Calculated properties

* rhombohedral IrCu intermetallic (R-3m, rhombohedral): optB88-vdW (remark: doubtful: it includes the strain energy of another functional's geometry) formation energy per atom 0.11 eV per atom
* rhombohedral potassium yttrium sulfide KYS2 (R-3m, rhombohedral): PBEsol density ρ 3.183 g/cm3, average distance from each atom to its closest neighbor 2.842 Å, cell parameter a 3.995 Å, length of lattice vector c 21.76 Å, average distance from the K site to its 6 nearest neighbors 3.155 Å [lab value: a = 4.022 Å (α-NaFeO2 type, X-ray diffraction)]
* monoclinic hafnium zirconium nitride Hf3ZrN4 (C2/m, monoclinic): MACE-MPA-0 (machine-learned potential) (remark: without LO-TO splitting) maximum zone-center phonon frequency (no LO-TO splitting) 471 1/cm
* Sr2Hg4CdTl (R-3m): PBE N(E) within ~0.2 eV of E_F 0.444 states/eV per atom, modulus of rigidity (Hill average) 6.21 GPa, E_VRH 17.42 GPa, elastic tensor component C11 39.89 GPa, elastic tensor component C12 26.10 GPa, elastic tensor component C13 22.79 GPa
* tetragonal strontium titanium tin oxide Sr3Ti2SnO9 (P4/mmm, tetragonal): SevenNet-l3i5 (machine-learned potential) V/N 12.8 Å^3/atom
* H2PbMoO6 (R-3): SCAN calculated E_gap 1.07 eV
* molybdenum ditelluride, 2D form, isotropic in-plane strain of +1.5%: PBE average distance from each atom to its closest neighbor 2.755 Å, thickness between the outermost atoms 4.102 Å, minimum first-shell distance around Mo 2.710 Å, distance from molybdenum to the furthest atom in its first coordination sphere 2.928 Å
* orthorhombic yttrium tantalum oxide Y3TaO7 (Cmmm, orthorhombic), at the lattice parameters of La3TaO7: vdW-DF-cx (remark: doubtful) hole conductivity effective mass (directional harmonic mean) 1.596 m0
* tetragonal calcium titanium manganese oxide Ca2TiMnO6 (P4/mmm, tetragonal): PW91 (remark: not the ground state) max. atomic spin moment m_s 2.556 μ_B
* FePtNi2 (Pmm2): SevenNet-0 (machine-learned potential) formation energy per atom -0.06 eV per atom
* hexagonal Co2PBr (P-6m2, hexagonal), -1.5% (0001) biaxial strain, out-of-plane dimension fixed: PBE frequency of the lowest Γ-point optical mode (negative values denote imaginary frequencies) 41.66 1/cm
* hafnium silicon telluride, 2D form, isotropic in-plane strain of +1%: BLYP energy difference ΔE with respect to the unstrained lattice 2.386 meV atom⁻¹, avg. in-plane σ_2D (tension > 0) 1.714 N/m
* tetragonal gadolinium ruthenium nickel silicide GdRuNiSi2 (I-4m2, tetragonal), uniaxially strained by +2.25% along [001]: PBE average lateral strain -0.588 %
* orthorhombic manganese nickel germanide MnNi3Ge2 (Pnma, orthorhombic): PBE V/N 12.7 Å^3/atom
* orthorhombic germanium selenide (Pnma, orthorhombic), at the lattice parameters of SnSe: r2SCAN+rVV10 calculated E_gap 1.30 eV [lab value: unstrained GeSe (orthorhombic): band gap 1.2 eV (approximate value)]
* cubic TaCo2Ag intermetallic (Fm-3m, cubic): PBE formation energy per atom 0.10 eV per atom
* GeCrTe3, sheet: HSE06 (remark: doubtful: the step to a band edge, which was taken from another method's bands, may not hold here) electron affinity χ 4.32 eV
* NbW2C3 (P63/mmc): r2SCAN density ρ 11.08 g/cm3, average distance from each atom to its closest neighbor 2.100 Å, cell parameter a 3.637 Å, length of lattice vector c 12.99 Å
* hexagonal sodium lithium sulfide Na3LiS4 (P-6m2, hexagonal), uniaxially strained by -1% along [0001]: PET-MAD-S 1.6 (machine-learned potential) V/N 20.6 Å^3/atom
* Ti3VO8 (Cm), +1% biaxial strain in the (001) plane: MACE-MPA-0 (machine-learned potential) energy difference ΔE with respect to the unstrained lattice 1.441 meV atom⁻¹, average of the two in-plane principal stresses (tension taken as positive) 1.962 GPa
* anatase-type SnO2 (I41/amd): PBEsol frequency of the lowest Γ-point optical mode (negative values denote imaginary frequencies) 145.9 1/cm, ⟨ε_∞⟩ 4.189 [lab value: SnO2 (rutile, P42/mnm): electronic permittivity 4 (directional average)]
* rhombohedral InBiC3N6 (R3c, rhombohedral): PBEsol V/N 15.8 Å^3/atom
* rhombohedral bismuth scandate (R-3c, rhombohedral): MACE-MPA-0 (machine-learned potential) frequency of the lowest Γ-point optical mode (negative values denote imaginary frequencies) -147.0 1/cm
* Rb3Ca2Cl7 (I4/mmm), -1% biaxial strain in the (110) plane: PBEsol cell parameter a 5.309 Å, length of lattice vector c 26.52 Å, density ρ 2.599 g/cm3, average distance from each atom to its closest neighbor 2.818 Å, minimum first-shell distance around Rb 3.141 Å, distance from rubidium to the furthest atom in its first coordination sphere 3.822 Å
* trigonal GeSi5 (P3m1, trigonal), under 1 GPa pressure: PET-OMAD-S (machine-learned potential) frequency of the lowest Γ-point optical mode (negative values denote imaginary frequencies) 75.82 1/cm
* orthorhombic Zr2SnGeO8 (Cmm2, orthorhombic): rSCAN CBM effective mass 0.80 m0
* monoclinic Y2HfSiO7 (Cm, monoclinic): r2SCAN average distance from the Hf site to its 4 nearest neighbors 1.959 Å
* cubic hafnium(IV) nitride (I-43d, cubic): PBE0@PBE calculated E_gap 3.67 eV [lab value: Hf3N4 (cubic (c-Hf3N4), I-43d): band gap 1.8 eV]
* cubic TiCo intermetallic (Pm-3m, cubic), -0.75% (001) biaxial strain: PET-OMat-S (machine-learned potential) V/N 13.2 Å^3/atom
* L12 LaSn3 (Pm-3m), +2.25% uniaxial strain along [001], other dimensions held: PET-MAD-S 1.6 (machine-learned potential) frequency of the lowest Γ-point optical mode (negative values denote imaginary frequencies) 33.61 1/cm
* tetragonal zirconia, -2.4% (001) biaxial strain: PBE cell parameter a 3.524 Å, length of lattice vector c 5.328 Å, density ρ 6.184 g/cm3, average distance from each atom to its closest neighbor 2.047 Å, minimum first-shell distance around Zr 2.047 Å, distance from zirconium to the furthest atom in its first coordination sphere 2.047 Å [lab value: unstrained ZrO2 (tetragonal, P42/nmc): a = 5.11 Å (face-centred fluorite-type cell), density 6.1 g/cm³]
* Mg6S4SeTe (P3m1): PBEsol+D3(BJ) CBM effective mass 0.23 m0